DFT results

At the r2SCAN level, orthorhombic N3 W1 Y1 in Ama2 shows a maximum TSM electromechanical coupling k² of 2.9 %, a highest transverse thin-film piezoelectric coefficient e$_{31}$,f of 0.74 C/m2 and a maximum thin-film energy harvesting figure of merit of 3.2 GPa.
According to r2SCAN+U and HSE06, orthorhombic Ba1 F5 Mn1 in P2$_{1}$2$_{1}$2$_{1}$ has a maximum TSM electromechanical coupling k² of 0.3 %, a highest transverse thin-film piezoelectric coefficient e$_{31}$,f of 0.12 C/m2 and a maximum thin-film energy harvesting figure of merit of 0.2 GPa.
At the r2SCAN level, tetragonal Bi1 Cu2 O2 S2 Y1 in P4mm shows a maximum TSM electromechanical coupling k² of 5.3 %, a highest transverse thin-film piezoelectric coefficient e$_{31}$,f of 0.82 C/m2 and a maximum thin-film energy harvesting figure of merit of 2.2 GPa.
According to r2SCAN+U and HSE06, rhombohedral Ge1 Mn2 O6 Zn1 in R3 has a maximum TSM electromechanical coupling k² of 2.3 %, a highest transverse thin-film piezoelectric coefficient e$_{31}$,f of 0.60 C/m2 and a maximum thin-film energy harvesting figure of merit of 2.8 GPa.